First-principles data

crystal & case & theory & remark & average bond length at the Mg sites [Å] & shortest bond distance involving magnesium [Å] & effective CN of Mg atoms & greatest distance of any Mg atom from its ideal site [Å] & average bond length at the Be sites [Å] & shortest bond distance involving beryllium [Å] \\
\hline
rock-salt-structured MgO with Mg-site Be substitution (1 in 16 f.u.) & (111) thin film, +2% in-plane biaxial strain, Cm symmetry & r2SCAN+rVV10 & not checked against measurements & 2.109 & 2.025 & 5.9 & 0.10 & 1.650 & 1.642 \\